Computed values

[PBEsol+U] (0 0 1) Na2TiO3 surface [C2/c], 10.0 Å thick (remark: doubtful: it includes the strain energy of another functional's geometry): surface energy = 1.08 J/m²
[r²SCAN] potassium metatantalate [Pm-3m], Al on the Ta site (AlTa), 1-in-8 replacement (remark: doubtful): substitution energy = 5.91 eV
[r²SCAN] (1 0 0) ScNi2Ge2 surface [I4/mmm], 3.9 Å thick: mean distance to the nearest neighbour = 2.329 Å, distance between the film's outermost nuclei = 2.667 Å, shortest distance between two atoms = 2.269 Å
[PBEsol] InGa3AsBiSb2 [Fmm2]: density of states within about 0.4 eV of the Fermi level = 0.087 states/eV per atom, energy of mixing from InGa3AsSb3 and InGa3AsBi3 in the Pmm2 structure = 3.148 meV/atom
[r²SCAN] orthorhombic perovskite scandium orthoaluminate, Ag on the Al site (AgAl), 1-in-8 replacement: net spin moment of the cell = 2 μB, largest spin moment on one atom = 0.824 μB
[PET-OMAD-S (machine-learned potential)] ScCu9In2 [C2/m], neutral Cu vacancy (VCu) (site 1 of 3), 36-atom supercell, referenced to the pure elements: formation energy = 0.40 eV
[HSE06] In2AlPSb2 [I-4m2], Si on the Al site (SiAl), 1-in-5 replacement (remark: doubtful: it includes the strain energy of another functional's geometry): substitution energy = 1.88 eV
[PET-OMat-S (machine-learned potential)] Ti5MoMn6 [Immm] (remark: without LO-TO splitting): highest zone-center phonon = 304 cm⁻¹
[r²SCAN] Fe7Ni2 [P-3m1]: density of states within about 0.2 eV of the Fermi level = 0.623 states/eV per atom, spin polarisation near the Fermi level = -54.96 %, largest spin moment on one atom = 3.026 μB
[PBEsol] ordered CuGa0.5Al0.5SSe [C2], Cl on the S site (ClS), 12.5% Cl doping: net spin moment of the cell = 0.926 μB, largest spin moment on one atom = 0.217 μB
[r2SCAN+D3(BJ)-ATM] Ga2BP3 [P3m1]: hole mass (harmonic mean over directions) = 0.246 m_e
[LDA] ordered W0.5Mo0.5CuAl4 [P312], neutral Mo on the Cu site (MoCu) (next to 9 Al and 3 W), 36 atoms per supercell: density of states within about 0.4 eV of the Fermi level = 0.479 states/eV per atom
[r²SCAN] Ti2In2N [R-3m]: volume = 16.4 Å³ per atom
[PET-MAD-S 1.6+D3(BJ) (machine-learned potential)] Zn2Si2PAs3 [C2]: formation energy = -0.31 eV per atom
[PBEsol] La2ScInO6 [P2_1/c]: volume = 13.5 Å³ per atom
[HSE06] KTlAu2Te2 [P-3m1]: density of states within about 0.2 eV of the Fermi level = 0.032 states/eV per atom
[SevenNet-l3i5+D3(BJ) (machine-learned potential)] ordered Cd0.5Hg0.5S0.5Se0.5 [Cm], neutral Se vacancy (VSe) (next to 3 Cd and 1 Hg), 32-atom supercell, referenced to the pure elements: formation energy = 1.92 eV
[PBEsol] Ta2ReMn [Pmma]: transverse speed of sound in a polycrystal = 2.835 km/s, elastic Debye temperature = 382.1 K
[PET-MAD-S 1.6+D3(BJ) (machine-learned potential)] KNaMg2Bi2 [P4mm]: bulk modulus = 25 GPa
[MACE-MPA-0 (machine-learned potential)] WSnS3Se [Imm2], (110) surface, 5.1 Å film: surface energy = 0.25 J/m²
[HSE06] caesium ozonide [P2_1/c] (remark: doubtful: it includes the strain energy of another functional's geometry): formation energy = -0.36 eV per atom
[HSE03] rock-salt indium(II) selenide, Gd on the In site (GdIn), 1-in-16 replacement: net spin moment of the cell = 7.386 μB, largest spin moment on one atom = 6.898 μB
[r²SCAN] ordered Mg0.125Zn0.875O [Cm], neutral Zn vacancy (VZn) (site 3 of 7), 32 atoms per supercell: net spin moment of the cell = 1.993 μB, largest spin moment on one atom = 0.404 μB
[r2SCAN+SOC] Y2Cu3Zn4Al [P-4m2], neutral Al interstitial, 40-atom cell, from the pure elements (remark: doubtful: it includes the strain energy of another functional's geometry): formation energy = 0.62 eV